First-principles data

At the PBEsol on HSE06 geometries level, the v(O) defect in θ-alumina (C2/m) (charge +1, spin 1/2, on the O site with 3 Al at a mean 1.83 Å, about Cs symmetry, nucleus: O with 3 Al at 1.76 to 1.89 Å, 3.45 Å from the atom with the most spin, mean of 2 alike) (remark: this charge is never the stable one) shows an isotropic ¹⁷O hyperfine constant A_iso of -10.1 MHz, an axial component of the ¹⁷O hyperfine tensor, (A∥ − A_iso)/2 of -2.05 MHz, an eQV_zz/h at the ¹⁷O nucleus of 3.25 MHz and a spin-up minus spin-down electron count in the atom's Voronoi cell of 0.018 electrons.

According to DD-PBE0 on HSE06 geometries, Fe on Ga's site in beta-Ga2O3 (C2/m) (charge +1, spin 2, on the Ga site with 6 O at a mean 2.00 Å, about C1 symmetry, nucleus: O with 3 Ga at 1.90 to 2.18 Å and 1 Fe at 1.91 Å, 1.91 Å from the atom with the most spin) (remark: the ground state is unsure) has an isotropic ¹⁷O hyperfine constant A_iso of -4.72 MHz, an axial component of the ¹⁷O hyperfine tensor, (A∥ − A_iso)/2 of 2.82 MHz, an eQV_zz/h at the ¹⁷O nucleus of -3.99 MHz and a spin-up minus spin-down electron count in the atom's Voronoi cell of -0.038 electrons.

At the HSE level, the Ru(i) defect in m-hafnium oxide (charge +2, spin 1, about Ci symmetry, nucleus: O with 1 Ru at 2.00 Å and 3 Hf at 2.12 to 2.22 Å, 2.0 Å from the atom with the most spin, mean of 2 alike) (remark: the ground state is unsure) shows an isotropic ¹⁷O hyperfine constant A_iso of -2.56 MHz, an axial component of the ¹⁷O hyperfine tensor, (A∥ − A_iso)/2 of -2.70 MHz, an eQV_zz/h at the ¹⁷O nucleus of -3.26 MHz, a quadrupole asymmetry parameter of 0.41, a spin-up minus spin-down electron count in the atom's Voronoi cell of 0.047 electrons and a local s-channel spin population (PAW-sphere projection) of 0.001 electrons.

According to r2SCAN on HSE06 geometries, the (C(O)–Sn(Si)) defect complex in alpha-quartz silica (P3_221) (charge +1, spin 1/2, about C1 symmetry, nucleus: O with 1 C at 1.36 Å and 1 Si at 1.68 Å, 1.36 Å from the atom with the most spin) (remark: this charge is never the stable one; in a test radical the isotropic part was over 25% off the all-electron value) has an isotropic ¹⁷O hyperfine constant A_iso of -19.2 MHz and an axial component of the ¹⁷O hyperfine tensor, (A∥ − A_iso)/2 of -18.3 MHz.

At the r2SCAN on HSE06 geometries level, the F(i) defect in IGZO (P2/m) (Ga and Zn ordered in rows, charge 0, spin 1/2, about Cs symmetry, nucleus: O with 2 Ga at 1.81 to 2.00 Å, with the most spin) (remark: in a test radical the isotropic part was over 25% off the all-electron value) shows an isotropic ¹⁷O hyperfine constant A_iso of -66.2 MHz and an axial component of the ¹⁷O hyperfine tensor, (A∥ − A_iso)/2 of -86.6 MHz.

At the HSE level, the (v(Zn)–H(i)) defect complex in wurtzite zinc oxide (charge +1, spin 1, about Cs symmetry, nucleus: O with 3 Zn at 1.93 Å and 1 H at 2.20 Å, 3.34 Å from the atom with the most spin) shows an isotropic ¹⁷O hyperfine constant A_iso of -6.00 MHz, an axial component of the ¹⁷O hyperfine tensor, (A∥ − A_iso)/2 of -4.10 MHz, an eQV_zz/h at the ¹⁷O nucleus of 1.31 MHz, a quadrupole asymmetry parameter of 0.02, a spin-up minus spin-down electron count in the atom's Voronoi cell of 0.060 electrons and a local s-channel spin population (PAW-sphere projection) of 0.002 electrons.

At the DD-PBE0 on HSE06 geometries level, the (Al(Si)–v(N)) defect complex in sinoite (disilicon dinitride oxide) (charge -1, spin 1/2, about C1 symmetry, nucleus: O with 2 Si at 1.62 to 1.65 Å, 1.65 Å from the atom with the most spin) shows an isotropic ¹⁷O hyperfine constant A_iso of -26.8 MHz, an axial component of the ¹⁷O hyperfine tensor, (A∥ − A_iso)/2 of -5.96 MHz, an eQV_zz/h at the ¹⁷O nucleus of -5.17 MHz and a spin-up minus spin-down electron count in the atom's Voronoi cell of 0.035 electrons.

According to r2SCAN on HSE06 geometries, the v(O) defect in hafnium silicate (I4_1/amd) (charge -3, spin 1/2, about Cs symmetry, nucleus: O with 1 Si at 1.78 Å and 2 Hf at 2.05 to 2.17 Å, 3.79 Å from the atom with the most spin, mean of 2 alike) (remark: the state is in doubt; in a test radical the isotropic part was over 25% off the all-electron value) has an isotropic ¹⁷O hyperfine constant A_iso of -23.3 MHz and an axial component of the ¹⁷O hyperfine tensor, (A∥ − A_iso)/2 of -1.73 MHz.

At the PBEsol on HSE06 geometries level, the Fe(Zr) defect in monoclinic zirconia (P2_1/c) (charge -1, spin 5/2, about C1 symmetry, nucleus: O with 3 Zr at 2.13 to 2.24 Å and 1 Fe at 2.17 Å, 2.17 Å from the atom with the most spin) shows an isotropic ¹⁷O hyperfine constant A_iso of -8.12 MHz, an axial component of the ¹⁷O hyperfine tensor, (A∥ − A_iso)/2 of -2.73 MHz, an eQV_zz/h at the ¹⁷O nucleus of -1.13 MHz and a spin-up minus spin-down electron count in the atom's Voronoi cell of 0.098 electrons.

At the PBEsol on HSE06 geometries level, the v(O) defect in A-type lanthanum oxide (charge -2, spin 1, on the O site with 4 La at a mean 2.39 Å, about C3v symmetry, nucleus: O with 6 La at 2.64 to 2.84 Å, 5.19 Å from the atom with the most spin, mean of 3 alike) shows an isotropic ¹⁷O hyperfine constant A_iso of 1.40 MHz, an axial component of the ¹⁷O hyperfine tensor, (A∥ − A_iso)/2 of 0.07 MHz, an eQV_zz/h at the ¹⁷O nucleus of 0.57 MHz and a spin-up minus spin-down electron count in the atom's Voronoi cell of -0.002 electrons.

At the DD-PBE0 on HSE06 geometries level, the (v(Hf)–v(O)) defect complex in ordered Hf0.5Zr0.5O2 (Pc) (polar orthorhombic phase, Hf and Zr in alternate (001) planes, charge -1, spin 1/2, on the O site with 2 Hf and 1 Zr at a mean 2.11 Å, about C1 symmetry, nucleus: O with 2 Zr at 2.10 Å, 1 O at 2.22 Å and 1 Hf at 2.70 Å, with the most spin) (remark: this charge is never the stable one) shows an isotropic ¹⁷O hyperfine constant A_iso of -38.4 MHz, an axial component of the ¹⁷O hyperfine tensor, (A∥ − A_iso)/2 of -104 MHz, an eQV_zz/h at the ¹⁷O nucleus of -10.7 MHz and a spin-up minus spin-down electron count in the atom's Voronoi cell of 0.670 electrons.

At the r2SCAN on HSE06 geometries level, the Mn(In) defect in bixbyite indium oxide (Ia-3) (charge +1, spin 3/2, on the In site with 6 O at a mean 2.18 Å, about S6 symmetry, nucleus: O with 4 In at 2.12 to 2.24 Å, 4.06 Å from the atom with the most spin, mean of 6 alike) (remark: in a test radical the isotropic part was over 25% off the all-electron value) shows an isotropic ¹⁷O hyperfine constant A_iso of -1.27 MHz and an axial component of the ¹⁷O hyperfine tensor, (A∥ − A_iso)/2 of -0.31 MHz.